- Ga3 Y1 [#194]: DFT (r2SCAN) shear modulus μ 46 GPa, Young modulus 116 GPa
- Hf2 N1 Zn1 [#194]: DFT (r2SCAN) shear modulus μ 95 GPa, Young modulus 236 GPa
- C1 Si1 Zr3 [#63]: DFT (r2SCAN) shear modulus μ 98 GPa, Young modulus 243 GPa
- strontium trisulfide (SrS$_{3}$) [#7]: DFT (r2SCAN) shear modulus μ 13 GPa, Young modulus 35 GPa